Ti(CH3NCH2)(N(CH3)2)2Cp adsorbed on Si/Ti-terminated C54-TiSi2(131) (axes a < b < c) | r2SCAN+rVV10//rev-vdW-DF2 (remark: the same calculation in rev-vdW-DF2 missed its lab check; a bond is so stretched that an adsorbate may be little more than its pieces) | formation energy ΔEf with respect to solid titanium and gaseous CH4, NH3 and H2 8.31 eV
CH3NH2(ads) on Ti5Si3(0001) with Si/Ti termination | rev-vdW-DF2 (remark: this method missed its lab check on binding energies; the program warned about an electronic state) | harmonic free energy of adsorption at 10 Pa and 200 °C -0.18 eV | harmonic free energy of adsorption at 10 Pa and 300 °C 0.06 eV | harmonic free energy of adsorption at 10 Pa and 400 °C 0.30 eV
HZO (space group Pc), C substitutional on O (C_O), polar ortho. phase, Hf and Zr (001) planes stacked alternately, O site of coordination number 4, net charge +3, C1 defect symmetry | PBEsol at r2SCAN's lattice | mean C–O distance (defect C to 2 O neighbours) 1.388 Å
θ-alumina, Hf in an interstitial position (Hf_i), in the lowest-lying minimum on its diffusion path | HSE06 hybrid DFT (remark: depends on the cell's size; a rival form or path lies close; not checked against measurements) | ΔV_rel (q = +2, EF = EV) 28.2 Å^3 | defect relaxation volume in charge state +2 at EF = E_CBM 42.8 Å^3
gaseous GaH(NEtMe), name: (ethylmethylamido)hydridogallium | binary-encounter-Bethe (BEB) theory on G0W0 levels//ωB97X-D3(BJ) (remark: this method missed its lab check) | maximum of the total ionization cross section σ_ion(E) for electron collisions 15.4 Å²
reaction HF* → F* + H* on Si-terminated IrSi(011) (axes b < a < c) precovered with 10.2 F per nm², surface cell area 1.57 nm² | RPBE//rev-vdW-DF2 (remark: the layer has a lower arrangement that the search missed; the surface itself rearranges; counts from the reactant's rearranged layer; the search may have missed a lower arrangement of the layer; may include a further rebuilding of the surface) | apparent activation barrier, referenced to the gas-phase reactant 1.06 eV | change in transition-state energy from the clean surface, with both energies relative to the gas 0.90 eV
bare β-Si3N4 (0001) surface, F atom (in F4Mo; bonded to Mo; F-Mo 1.82 Å) of reacted MoF6 (split into F3Mo (on N) and 3 × F (on Si)), coverage = 0.67/nm2 | r2SCAN on r2SCAN+rVV10 geometries (remark: the surface is metastable, as it has a lower form; other products may be lower; less sure, as electrons probably drifted into a level that the hole pulls down) | Bader charge of F with the core hole (hole charge included) 0.07 e | Bader electrons gained by the adsorbate upon core-hole creation (overestimates the charge transfer) 0.57
the aqueous cleavage of the Si-O bond of Si-OH at a bridgehead of the cage Si(OSiH2O)3SiH (a cluster model of SiO2) by acid hydrolysis with H3O⁺, 3 further explicit waters, etchant at 1 mol/L, associative path | PBE0-D3(BJ)/SMD//B3LYP-D4 (remark: this method missed its lab check; probably too high, as the hydronium must stay beside the bond) | Gibbs free energy of the reactant complex relative to the separated reactants at 25 °C 30.6 kJ mol⁻¹ | Gibbs free energy change for forming the intermediate adduct from the separated reactants at 25 °C 85.1 kJ mol⁻¹ | Gibbs energy ΔG of the post-reactive complex relative to the reactants at infinite separation (25 °C) 35.7 kJ mol⁻¹
non-crystalline In-Zn oxide of metal composition In:Zn = 1:3, O atom (bonded to 1 In and 2 Zn; to 1 In and 3 Zn without the defect; 2.91 Å from the defect) at interstitial H (charge -1; as a hydroxyl; nearest metals Zn at 2.2 Å, Zn at 2.4 Å, Zn at 2.5 Å, Zn at 2.5 Å and Zn at 2.6 Å) | LAK on r2SCAN geometries (remark: such values missed their lab check; a learned potential made the glass; it may ionize in a larger cell; metals trap two of the electrons, and in HSE06 such forms are almost never as stable as charge +1) | ¹⁷O quadrupolar coupling constant C_Q 4.86 MHz
O adsorbed on clean InP(110), coverage 2.0 nm⁻², 1.47 nm² surface cell | r2SCAN+rVV10 (remark: a rebuilt layer, which a real surface needn't reach) | no. of broken back bonds (whole cell) 3
amorphous InGaZnO_x (In/Ga/Zn molar ratio 1/2/1), hydroxyl's O at interstitial H (charge +1) | r2SCAN with half a core hole (remark: such values missed their lab check; a learned potential made the glass; some sites include a lasting rearrangement of the glass) | mean O K-edge absorption threshold energy over the 3 sites coordinated to 2 In and 1 Zn (defined at 0.25 Mb, 1 eV broadening, energy axis calibrated on the measured ZnO peak) 533.64 eV | mean O K-edge absorption threshold energy over the 5 sites coordinated to 1 In and 1 Ga (defined at 0.25 Mb, 1 eV broadening, energy axis calibrated on the measured ZnO peak) 533.74 eV | photon energy at which the O K-edge absorption cross-section rises to 0.25 Mb (mean of the 3 sites where the absorber is bonded to 1 In, 1 Ga and 1 Zn, 1 eV broadening, calibrated on the experimental ZnO peak) 534.04 eV | O K-edge XAS centroid (528–548 eV, 1 eV broadening, calibrated to the measured ZnO peak, averaged over 32 sites) 540.23 eV | centroid energy Ec of the O K-edge X-ray absorption spectrum (integration window 528–548 eV, 1 eV broadening, measured ZnO peak as energy calibrant, smallest value for 32 sites) 539.66 eV | max E_centroid across 32 sites for O K-edge XAS (528–548 eV, 1 eV broadening, calibrated on the measured ZnO peak) 540.83 eV
HCHO(a) → CH2(a) + O(a) on Ru(0001) precovered with 1.3 2,3-dimethylbutadiene/nm², 1.59 nm² cell, dmbd: 2,3-dimethylbutadiene | r2SCAN+rVV10//rev-vdW-DF2 (remark: the same calculation in rev-vdW-DF2 missed its lab check on clean surfaces' barriers) | activation energy from the adsorbed reactant 1.01 eV | reverse activation energy relative to the separately adsorbed products 2.24 eV
gas-phase reaction WF6 + HBr → WBrF5 + HF | ωB97X-D3(BJ) | ΔS of reaction at 1 bar and 298 K 11.4 J/(mol K) | ZPE contribution to the enthalpy of reaction 4.2 kJ mol⁻¹
reaction 5 MoO2Cl2(g) + 18 SiH3N(CH3)2(g) → Mo5Si3(s) + 18 HN(CH3)2(g) + 5 SiCl2(g) + 10 SiO(g) + 18 H2(g) | rev-vdW-DF2 (remark: this method missed its lab check, putting depositions too far uphill) | electronic contribution to the reaction energy 15.83 eV | Gibbs reaction energy at 200 °C, all gases at 1 bar each -1.27 eV | Gibbs reaction energy at 300 °C, all gases at 1 bar each -4.80 eV | Gibbs reaction energy at 400 °C, all gases at 1 bar each -8.30 eV
α-gallium nitride, vacancy-Mn pair (V_Ga–Mn_Ga), charge -2, spin 3/2, about Cs symmetry, nucleus: Ga with 4 N at 1.92 to 1.96 Å, 3.17 Å from the atom with the most spin, mean of 2 alike | r2SCAN on HSE06 geometries (remark: may be spin-contaminated) | ⁶⁹Ga nuclear quadrupole coupling eQV_zz/h 14.5 MHz | net unpaired spin inside the atomic Voronoi polyhedron 0.017 electrons
WOCl4 on the Si-precovered (14.5 atoms nm⁻²), Si-terminated tetragonal WSi2(112) surface, surface cell area 1.24 nm² | rev-vdW-DF2 (remark: the surface itself rearranges; the layer rearranges into a lower form than its reference; the search may have missed a lower arrangement of the layer) | shortest W-Si distance (adsorbate W, surface Si) 2.56 Å | shortest Cl-Si distance (adsorbate Cl, surface Si) 2.23 Å | shortest O-Si distance (adsorbate O, surface Si) 1.66 Å | r_max(W–Cl), adsorbate-internal bonds 2.64 Å | r(W–O) within the adsorbate 1.97 Å
Al,Ta-codoped polar orthorhombic ZrO2 (Pca2₁) with 6.25% Al and 6.25% Ta on the cation sites, ε = -2% (biaxial), (001) film, Zr28Al2Ta2O64 SQS supercell, uniform P reversal along the tetragonal-mediated path | DFT (PBEsol) (remark: not checked against measurements) | ferroelectric switching barrier 38.5 meV per formula unit | reaction energy of polarization switching, E_final − E_initial, without dopant rearrangement 2.6 meV per formula unit | half of the polarisation reversal 2P_s along the c-axis 56.7 μC/cm²
a-La2Hf2O7, reaction Hf-O + H2 → Hf-H + H-O of one molecule with one Hf-O bond, at one 2.15 Å bond picked for a low transition state and for a low product, with the attacked Hf bonded to 6 O, and the leaving O to 2 Hf and 2 La at angles of 90°, 123° and 126° to the bond | PBE0-D3(BJ) on r2SCAN+rVV10 geometries (remark: barely checked against measurements; a learned potential made the glass; other bonds change too; probably about 0.2 eV too low, to judge by coupled cluster on molecules; the search is unsure in glasses with a metal) | activation energy Ea from the lowest-energy pre-reaction state at the bond 0.14 eV
amorphous InGaZnO_x (In/Ga/Zn molar ratio 10/1/1), Ga atom (bonded to 4 O; 2.41 Å from the defect) at interstitial H (charge -1; as a hydroxyl; nearest metals Ga at 2.4 Å, In at 2.6 Å, In at 2.7 Å, In at 2.7 Å and In at 3.2 Å) | r2SCAN meta-GGA (remark: such values missed their lab check; a learned potential made the glass; metals trap two of the electrons, and in HSE06 such forms are almost never as stable as charge +1; includes a lasting rearrangement of the glass) | C_Q(⁷¹Ga) -20.4 MHz | EFG asymmetry parameter η 0.56
reaction SiH2Cl2* → SiHCl2* + H* on Si-terminated MnP-type RhSi(011) (axes b < a < c) precovered with 4.4 CH2CHCH2 per nm², surface cell area 1.58 nm² | RPBE//rev-vdW-DF2 (remark: not checked against measurements; the layer rearranges into a higher form than its reference, and a lower one may exist) | energy of reaction with all species adsorbed separately 0.74 eV
the gas-phase ion-pair formation e⁻ + LaCl2(NHtBu) → LaCl(NHtBu)⁺ + Cl⁻ + e⁻ | r2SCAN-D4//ωB97X-D3(BJ) (remark: not checked against measurements) | 0 K thermochemical limit for the reaction 6.80 eV
non-crystalline Ga-Zn oxide of metal composition Ga:Zn = 5:1, Ga atom (neighbours O at 1.90, 1.91, 1.95, 1.96 and 1.98 Å; nearest metal Ga at 2.81 Å; 2.91 Å from the defect) at an O vacancy holding one H (charge 0; as H on metal; the missing O was bonded to 3 Ga; nearest metals Ga at 1.5 Å, Ga at 2.9 Å, Ga at 3.1 Å, Ga at 3.2 Å and Ga at 3.3 Å) | LAK on r2SCAN geometries (remark: a learned potential made the glass; this form is never the stable one in HSE06) | local s spin magnetization inside the PAW sphere 0.005 electrons | p-projected spin density integrated over the atomic PAW sphere 0.005 electrons | d-projected spin population within the atomic PAW sphere 0.001 electrons
HCHO adsorbed on Rh(111) precovered with 2.5 Me-amd per nm², 1.57 nm² cell, Me-amd: N,N'-dimethylacetamidinate | rev-vdW-DF2 | q_ads (Bader) -0.53 e | ΔΦ (after minus before adsorption) 0.02 eV | maximum harmonic vibrational wavenumber of the adsorbate 2917 cm-1
Bi adatom at a close-packed Mo(110) step | RPBE | total-energy difference, adatom at the base of the step minus adatom on the terrace -0.346 eV